Calculated properties

Crystal & Symmetry & System & Functional & Remark & Result \\
\hline
α-GaN & - & H–Ge defect pair (H$_{\mathrm{i}}$–Ge$_{\mathrm{Ga}}$), charge 0 & r2SCAN meta-GGA & - & ⟨q$_{Bader}$⟩ over 2 Ga atoms at 3.4 Å from the defect centre 1.62 e; Q_Ga (Bader, single atom at r = 3.5 Å from the defect centre) 1.61 e; Q_Ga (Bader, single atom at r = 4.0 Å from the defect centre) 1.61 e \\
beta-Ga2O3 & C2/m & Se on O's site, charge 0, on the O site with 3 Ga at 1.84 to 1.94 Å, atom: Ga with 3 O at 1.82 to 1.85 Å and 1 Se at 2.27 Å, 2.3 Å from the defect & r2SCAN meta-GGA & - & QTAIM atomic charge of Ga in the ground state 1.73 e; Ga Bader charge variation ΔQ with respect to the perfect lattice -0.18 e \\
clean amorphous InGaZnO$_{4}$ & - & surface Ga atom (bonded to 4 O, and to N of the adsorbate; 1.9 Å below the adsorbate-free surface's top heavy atom) beside intact adsorbed SiH(NMe2)3, coverage 0.86 per nm² & r²SCAN on r²SCAN+rVV10 geometries & one small patch, and a learned potential made the glass; at best metastable, as a reacted form is lower; a bond of the surface opens & atoms-in-molecules (AIM) charge on Ga in the ground state 1.84 e; Bader charge on Ga in the core-hole state, including the charge of the hole 2.21 e \\
zincblende GaAs & - & Cl at the As position (Cl$_{\mathrm{As}}$), charge 0 & r2SCAN meta-GGA & - & ⟨q$_{Bader}$⟩ over 2 Ga atoms at 2.4 Å from the defect centre 0.76 e; ⟨q$_{Bader}$⟩ over 2 Ga atoms at 3.0 Å from the defect centre 0.54 e; ⟨q$_{Bader}$⟩ over 4 As atoms at 3.5 Å from the defect centre -0.65 e; ⟨q$_{Bader}$⟩ over 2 As atoms at 3.8 Å from the defect centre -0.63 e; ⟨q$_{Bader}$⟩ over 2 Ga atoms at 3.9 Å from the defect centre 0.67 e; ⟨q$_{Bader}$⟩ over 2 As atoms at 4.1 Å from the defect centre -0.67 e \\